Computed values

compound	theory	remark	0 K dissociation energy [eV]
the gas-phase dissociation WF3(NH2)⁺ → WF3 + NH2⁺	ωB97M-V//ωB97X-D3(BJ)	not checked against measurements; a ground state's spin is unsure	7.09